Simulation summary

We ran rev-vdW-DF2 on an ordered monolayer of the silanetriol C10H7F17O3Si (O-H* + R-Si(OH)3 → O-Si(OH)2R* + H2O, R = 1H,1H,2H,2H-perfluorodecyl) on 4H-SiC(0001), with one OH on each top Si atom (2.44 molecules per nm², 1 per cell) (remark: this kind of calculation missed its lab check; on the hexagonally stacked one of this polytype's two terraces; such tilts were far too large; the silanes aren't cross-linked) and found that its off-normal tilt of the molecular chains is 52 degrees.
When an ordered monolayer of the carboxylic acid C13H23F3O2 (R-COOH → RCOO* + ½ H2, R = 12,12,12-trifluorododecyl) on bare W(110) (3.54 molecules per nm², 1 per cell) is calculated with rev-vdW-DF2 (remark: this kind of calculation missed its lab check; such tilts were far too large; a carboxylate has bent over, and binds through its carbon too), the off-normal tilt of the molecular chains is 51 degrees.
We ran rev-vdW-DF2 on an ordered monolayer of the sulfonic acid C8H18O3S (R-SO3H → RSO3* + ½ H2, R = octyl) on bare Ir(111) surface (3.93 molecules per square nanometre, with 1 in the computational cell) (remark: this kind of calculation missed its lab check; such tilts were far too large) and found that its off-normal tilt of the molecular chains is 43 degrees.
We ran rev-vdW-DF2 on an ordered monolayer of the alkyne C20H38 (R-C≡CH → RCC* + ½ H2, R = octadecyl) on bare Ni(111) surface (4.81 molecules per square nanometre, with 1 in the computational cell) (remark: this kind of calculation missed its lab check; such tilts were far too large) and found that its off-normal tilt of the molecular chains is 34 degrees.
We ran rev-vdW-DF2 on an ordered monolayer of the sulfonic acid C18H38O3S (R-SO3H → RSO3* + ½ H2, R = octadecyl) on bare Pt(111) (3.75 molecules per nm², 1 per cell) (remark: this kind of calculation missed its lab check; such tilts were far too large) and found that its off-normal tilt of the molecular chains is 47 degrees.
We ran rev-vdW-DF2 on an ordered monolayer of the thiol C18H38S (R-SH → RS* + ½ H2, R = octadecyl) on bare WC(0001), ending in W (4.55 molecules per nm², 1 per cell) (remark: this kind of calculation missed its lab check; such tilts were far too large) and found that its off-normal tilt of the molecular chains is 39 degrees.
When an ordered monolayer of the carboxylic acid C11H5F17O2 (R-COOH → RCOO* + ½ H2, R = 1H,1H,2H,2H-perfluorodecyl) on bare Rh(111) surface (2.68 molecules per square nanometre, with 1 in the computational cell) is calculated with rev-vdW-DF2 (remark: this kind of calculation missed its lab check; such tilts were far too large), the off-normal tilt of the molecular chains is 48 degrees.
We ran rev-vdW-DF2 on an ordered monolayer of the phosphonic acid C6H6F9O3P (R-PO(OH)2 → RPO3H* + H*, R = 1H,1H,2H,2H-perfluorohexyl, H* on a surface anion) on bare (001) surface of the monoclinic polymorph of WO3 (1.84 molecules per square nanometre, with 1 in the computational cell) (remark: this kind of calculation missed its lab check; such tilts were far too large; protons moved, so the layer isn't quite the equation's product) and found that its off-normal tilt of the molecular chains is 74 degrees.
When an ordered monolayer of the alcohol C18H38O (R-OH → RO* + H*, R = octadecyl, H* on a surface anion) on clean rutile GeO2(110) slab (2.8 molecules per square nanometre, with 1 in the computational cell) is calculated with rev-vdW-DF2 (remark: this kind of calculation missed its lab check; sensitive to the slab's thickness; such tilts were far too large), the off-normal tilt of the molecular chains is 61 degrees.
When an ordered monolayer of the carboxylic acid C13H23F3O2 (R-COOH → RCOO* + ½ H2, R = 12,12,12-trifluorododecyl) on bare Al(111) surface (4.84 molecules per square nanometre, with 1 in the computational cell) is calculated with rev-vdW-DF2 (remark: this kind of calculation missed its lab check; such tilts were far too large), the off-normal tilt of the molecular chains is 34 degrees.
We ran rev-vdW-DF2 on an ordered monolayer of the phosphonic acid C18H39O3P (R-PO(OH)2 → RPO3* + H2, R = octadecyl) on bare Ag(111) (4.63 molecules per nm², 1 per cell) (remark: this kind of calculation missed its lab check; such tilts were far too large) and found that its off-normal tilt of the molecular chains is 38 degrees.
We ran rev-vdW-DF2 on an ordered monolayer of the alcohol C8H18O (R-OH → RO* + H*, R = octyl, H* on a surface anion) on bare w-ZnO(10-10) (2.98 molecules per square nanometre, with 1 in the computational cell) (remark: this kind of calculation missed its lab check; such tilts were far too large) and found that its off-normal tilt of the molecular chains is 60 degrees.
When an ordered monolayer of the phosphonic acid C12H27O3P (R-PO(OH)2 → RPO3H* + ½ H2, R = dodecyl) on bare Pd(111) surface (5.09 molecules per square nanometre, with 1 in the computational cell) is calculated with rev-vdW-DF2 (remark: this kind of calculation missed its lab check; r2SCAN+rVV10's magnetism here may be an artefact; such tilts were far too large), the off-normal tilt of the molecular chains is 32 degrees.
When an ordered monolayer of the carboxylic acid C7H5F9O2 (R-COOH → RCOO* + ½ H2, R = 1H,1H,2H,2H-perfluorohexyl) on bare Ru(0001) surface (2.27 molecules per square nanometre, with 1 in the computational cell) is calculated with rev-vdW-DF2 (remark: this kind of calculation missed its lab check; such tilts were far too large), the off-normal tilt of the molecular chains is 63 degrees.
When an ordered monolayer of the carboxylic acid C9H18O2 (R-COOH → RCOO* + ½ H2, R = octyl) on bare Re(0001) surface (5.08 molecules per square nanometre, with 1 in the computational cell) is calculated with rev-vdW-DF2 (remark: this kind of calculation missed its lab check; such tilts were far too large), the off-normal tilt of the molecular chains is 26 degrees.
We ran rev-vdW-DF2 on an ordered monolayer of the amine C18H39N (R-NH2 → RNH2*, R = octadecyl) on bare β-Mo2N-type tetragonal W2N(001) (5.46 molecules per square nanometre, with 1 in the computational cell) (remark: this kind of calculation missed its lab check; such tilts were far too large) and found that its off-normal tilt of the molecular chains is 23 degrees.